compound  space group  functional  harmonic mean of the directional hole effective masses [m_0]
In2SeS  R3m, #160  r²SCAN+D4  0.292